Calculated properties

1. Ga1 In1 O4 Zn1 (space group P2/m), Si-for-Ga substitution complexed with a N-for-O substitution (Si_Ga–N_O), Ga and Zn ordered in rows, charge +2, C1 symmetry, local vibrational mode: the highest of 3, shared by the defect's N and Si: RPBE at r2SCAN's lattice (remark: its lab check passed, but had no case like this) harmonic wavenumber 914 cm-1
2. gaseous ZrMe, name: methylzirconium: r2SCAN-D4//ωB97X-D3(BJ) (remark: not checked against measurements) anion vertical detachment energy 0.73 eV
3. bond cleavage in HCOOH* yielding COOH* and H* on the (0001) facet of Ru after preadsorption of 1.9 C5H4Et per nm², supercell area of 1.59 nm²: harmonic transition-state theory on r2SCAN+rVV10//rev-vdW-DF2 (remark: the same calculation in rev-vdW-DF2 missed its lab check on clean surfaces' barriers) log10 of the forward rate constant in s⁻¹ (200 °C) 11.9, log10 of the forward rate constant in s⁻¹ (300 °C) 12.1, log10 of the forward rate constant in s⁻¹ (400 °C) 12.2, log10 of the backward rate constant in s⁻¹ (300 °C, per site at unit coverages) 3.2
4. Mo2 N1 (space group I4_1/amd), Mn diffusion by exchange with a vacancy, substitutional on the Mo site, paired with a Mo vacancy, chemical potentials limited by the elemental phases or spontaneous vacancy formation, competing compounds neglected: PBEsol on r2SCAN geometries (remark: the same calculation in r2SCAN missed its lab check; the host's order may not be its lowest; the perfect host can distort, which makes this less sure; may not be converged with the cell's size; a lower path may be missing; diffusion in real samples may be far faster) activation energy of diffusion with equilibrium vacancies (Mo-rich) 3.00 eV, activation energy of diffusion with equilibrium vacancies (N-rich) 2.70 eV
5. SiCl2CH3 on Si-terminated MnP-type RhSi(011), axes b < a < c: rev-vdW-DF2 (remark: some starts fell apart, so it may be short-lived) shortest bond from adsorbate Si to surface Rh 2.29 Å, shortest bond from adsorbate Cl to surface Si 2.31 Å, C-H bond length within the adsorbate 1.10 Å, C-Si bond length within the adsorbate 1.87 Å, longest Si-Cl bond length within the adsorbate 2.40 Å
6. CaMgSi2O6 in non-crystalline form, reaction Si-O + H2O → Si-OH + H-O of one molecule with one Si-O bond, local environment of one typical 1.68 Å bond: 4 O around the attacked Si, 2 Si and 1 Ca around the leaving O, whose remaining bonds make 89° and 124° with that bond: transition-state theory on r2SCAN+rVV10 (remark: not checked against measurements; a learned potential made the glass; other bonds change too; may be several orders of magnitude too high; the search is unsure in glasses with a metal; includes a lasting rearrangement of the glass; no tunnelling or back reaction) log10 of the rate per bond in s⁻¹ (in equilibrium with the gas at 1 bar, 25 °C) -18.6
7. wurtzite CdSe (space group P6_3mc), Sn-for-Cd substitution (Sn_Cd): DD-RSH-CAM distance from the Sn atom to its nearest neighbour, Se (charge +2) 2.54 Å, displacement of the Sn atom from the lattice site (charge +2) 0.01 Å, distance from the Sn atom to its nearest neighbour, Se (charge +1) 2.68 Å, displacement of the Sn atom from the lattice site (charge +1) 0.02 Å
8. Si–N bond-breaking reaction between HF2⁻ and a cluster mimicking silicon nitride (SiF3-NHSiH3) under aqueous conditions, 3 added explicit waters, c(etchant) = 1 mol/L, along the associative path: ωB97M-V/C-PCM//B3LYP-D4 (remark: this method missed its lab check; ωB97M-V's Si-N barriers are far below those from measured etch rates) Gibbs energy barrier at 25 °C (largest rise from the reactants or any minimum reached first, even off the path) 30.1 kJ/mol, log10 of the Eyring rate per bond in s⁻¹ (25 °C, 1 mol/L of etchant) 7.5
9. Ga1 N1, Sb-for-N substitution (Sb_N), charge +2, spin 1, about C1 symmetry, nucleus: Sb with 4 Ga at 2.44 to 2.55 Å, part of the defect and with the most spin: DFT-HSE06 (remark: the ground state is unsure) quadrupole coupling eQVzz/h of ¹²¹Sb 742 MHz, field-gradient asymmetry η 0.04, net spin on the atom (in its Voronoi cell) 0.827 electrons, net s spin on the atom (in its PAW sphere) 0.009 electrons, net p spin on the atom (in its PAW sphere) 0.611 electrons, net d spin on the atom (in its PAW sphere) 0.003 electrons
10. *MoO2I2 + *H → *MoO2I + *HI on Mo(110): harmonic transition-state theory on RPBE//rev-vdW-DF2 (remark: a bond is so stretched that an adsorbate may be little more than its pieces; no saddle, and the path may rise further) log10 of the backward rate constant in s⁻¹ (300 °C, per site at unit coverages) 11.0
11. aqueous-phase scission of the silicon–oxygen bond in SiF3-OSi(OH)F2 (a molecular model for SiO2) by H3PO4, 3 added explicit waters, c(etchant) = 1 mol/L, along the associative path: ωB97M-V/C-PCM//B3LYP-D4 (remark: this method missed its lab check) Gibbs energy barrier at 25 °C (largest rise from the reactants or any minimum reached first) 51.6 kJ/mol, log10 of the Eyring rate per bond in s⁻¹ (25 °C, 1 mol/L of etchant) 3.8
12. the aqueous cleavage of the B-O bond of B(OH)2-OSi(OH)3 (a cluster model of borosilicate glass) by acetic acid, 3 further explicit waters, etchant at 1 mol/L, associative path: ωB97M-V/SMD//B3LYP-D4 (remark: this method missed its lab check) gas-phase electronic part of the Gibbs energy barrier at 25 °C 6.5 kJ/mol, continuum solvation part of the Gibbs energy barrier at 25 °C -12.8 kJ/mol, zero-point part of the Gibbs energy barrier at 25 °C 7.9 kJ/mol, thermal enthalpy part of the Gibbs energy barrier at 25 °C -3.1 kJ/mol, entropic (-TΔS) part of the Gibbs energy barrier at 25 °C 62.5 kJ/mol